Calculated properties

compound & space group & system & theory & remark & result & lab value \\
\hline
C11b AlCr$_{2}$ & No. 139 & Si$_\text{Al}$, site fraction 1/9 & DFT (PBE) & - & substitution energy -0.36 eV & - \\
orthorhombic CdO$_{2}$Zn & No. 26 & - & MACE-MPA-0+D3(BJ) (machine-learned potential) & - & formation energy per atom -1.35 eV atom⁻¹ & - \\
tetragonal GeSiW & No. 107 & Ta$_\text{W}$, 20% Ta doping & DFT (PBEsol) & - & cell length a 3.264 angstrom; unit-cell parameter c 8.051 angstrom; average distance from the dopant site to its 10 nearest neighbors 2.678 angstrom; change in cell volume per atom 1.350 % & - \\
Ga2Al3P2As3 & Cm & Si substituting for Al (site 3 of 3), 16.7% Si & DFT (PBEsol) & - & cell length a 12.99 angstrom; lattice parameter b 3.984 angstrom; unit-cell parameter c 9.618 angstrom; average distance from the dopant site to its 4 nearest neighbors 2.367 angstrom; change in cell volume per atom -0.831 % & - \\
orthorhombic GeSi & No. 45 & As$_\text{Si}$, 25% As doping & DFT (PBEsol) & - & cell length a 6.825 angstrom; lattice parameter b 6.837 angstrom; unit-cell parameter c 6.854 angstrom; average distance from the dopant site to its 4 nearest neighbors 2.487 angstrom; change in cell volume per atom 3.045 % & - \\
rock-salt ScN & Fm-3m & (110) surface, 9.6 Å film & DFT (PBE) & - & mean distance to the closest neighbouring atom 2.120 angstrom; film thickness measured between the outermost atomic centers 7.746 angstrom; shortest nearest-neighbor distance 2.095 angstrom & - \\
CdSnTe3 & R3m & - & PET-OMat-S (machine-learned potential) & - & C44 9.65 GPa & - \\
MgZnSe2 & R-3m & (10-10) surface, 7.7 Å film & revPBE+D3(BJ) & - & calculated smallest direct gap 0.584 eV & - \\
aluminium arsenide & - & - & SevenNet-0 (machine-learned potential) & - & formation energy per atom -0.50 eV atom⁻¹ & formation enthalpy = -116.3 kJ/mol (cubic, 298 K) \\
orthorhombic zirconium titanate(100) slab & No. 51 & film thickness 7.8 Å & DFT (PBEsol) & - & ionization potential 6.72 eV & - \\
cubic aluminium nitride(110) slab & No. 216 & film thickness 10.9 Å & SCAN & - & calculated VBM–CBM gap 2.97 eV & bulk AlN (zincblende, F-43m): band gap = 5.4 eV (298 K) \\
monoclinic GaInN$_{2}$ & No. 8 & - & DFT (PBEsol) & - & average bond length from In to its 4 closest atoms 2.133 angstrom & - \\
trigonal Au$_{2}$CuSn$_{3}$ & No. 164 & As$_\text{Sn}$ (site 1 of 3), site fraction 1/18 & r2SCAN meta-GGA & - & substitution energy 0.48 eV & - \\
elemental chromium & - & (001) surface slab, about 10 Å thick, with cobalt in place of the outermost chromium & DFT-LDA & - & electronic DOS in a window of about ±0.2 eV centered on the Fermi energy 1.148 states/eV per atom; electron spin polarization in an energy window around E$_{F}$ -1.36 %; maximum site-projected spin moment 0.930 μB & - \\
monoclinic Cd$_{2}$Cl$_{6}$Zn & No. 12 & two-dimensional crystal, thickness of 2 layers & revPBE+D3(BJ) & - & ionization potential 7.81 eV & - \\
δ-tungsten mononitride & - & Mo$_\text{W}$, 5.56% Mo doping & DFT-LDA & - & electronic DOS in a window of about ±0.4 eV centered on the Fermi energy 0.503 states/eV per atom & - \\
orthorhombic N$_{2}$TaW(100) slab & No. 31 & film thickness 7.6 Å & DFT (PBEsol) & - & mean distance to the closest neighbouring atom 1.973 angstrom; film thickness measured between the outermost atomic centers 6.429 angstrom; shortest nearest-neighbor distance 1.902 angstrom & - \\
monoclinic GePdPt$_{3}$Si$_{3}$ & No. 6 & Al$_\text{Si}$ (next to 2 Pd, 4 Pt and 2 Si), 8.33% Al doping & DFT (PBE) & - & cell length a 5.691 angstrom; lattice parameter b 3.619 angstrom; unit-cell parameter c 6.098 angstrom; average distance from the dopant site to its 8 nearest neighbors 2.648 angstrom; change in cell volume per atom 0.154 % & - \\
rhombohedral BiSbSeTe$_{2}$ & No. 160 & two-dimensional crystal, thickness of 3 layers & HSE06@PBE & - & calculated VBM–CBM gap 0.50 eV & - \\
Ni2GeSi & P21/m & (010) surface, 8.5 Å film & r2SCAN meta-GGA & - & electronic DOS in a window of about ±0.2 eV centered on the Fermi energy 0.384 states/eV per atom & - \\
trigonal PtSeTe & No. 156 & - & PBE+D3(BJ) & - & cell volume per atom 21.7 Å³/atom & - \\
tetragonal AgIO$_{4}$(100) slab & No. 121 & film thickness 7.8 Å & PBE+D3 & - & ionization potential 6.41 eV & - \\
Br$_{6}$CrV & - & two-dimensional crystal & DFT (PBEsol) & - & formation energy per atom -0.97 eV atom⁻¹ & - \\
trigonal BrI$_{2}$K$_{3}$(10-10) slab & No. 164 & film thickness 12.9 Å & PET-OMat-S (machine-learned potential) & - & specific surface energy 0.24 J/m2 & - \\
trigonal CMg$_{2}$OSr(11-20) slab & No. 156 & film thickness 5.6 Å & vdW-DF-cx & doubtful: it includes the strain energy of another functional's geometry & specific surface energy 1.28 J/m2 & - \\
rhombohedral GaInLi$_{3}$(11-20) slab & No. 160 & film thickness 6.9 Å & DFT (PBEsol) & doubtful & electronic DOS in a window of about ±0.2 eV centered on the Fermi energy 0.468 states/eV per atom & - \\
thortveitite-type YPS & - & neutral Y$_\text{i}$, 33-atom cell, μ$_{i}$ = μ$_{i}$(pure element) & AM05 & doubtful: it includes the strain energy of another functional's geometry & E$_{form}$ 3.65 eV & - \\
platinous sulfide & - & (101) surface slab, about 9 Å thick, with selenium in place of the outermost sulfur & HSE06@PBE & - & calculated VBM–CBM gap 0.94 eV & - \\
rhombohedral CoMnO$_{6}$Sn$_{2}$ & No. 146 & - & SevenNet-l3i5 (machine-learned potential) & not the ground state & compression modulus 142 GPa & - \\
CrTaO4 & Cmmm & neutral O vacancy (next to 2 Cr and 1 Ta), 24-atom cell & DFT (PBE) & - & electronic DOS in a window of about ±0.4 eV centered on the Fermi energy 0.138 states/eV per atom; electron spin polarization in an energy window around E$_{F}$ 53.87 %; cell spin magnetic moment 13.77 μB; maximum site-projected spin moment 3.439 μB & - \\
rock-salt magnesium monosulfide(110) slab & No. 225 & film thickness 20.1 Å & DFT (PBEsol) & - & calculated VBM–CBM gap 1.76 eV & - \\
orthorhombic Ge$_{2}$NiPd(010) slab & No. 26 & film thickness 5.9 Å & DFT-LDA & - & WF 4.56 eV & - \\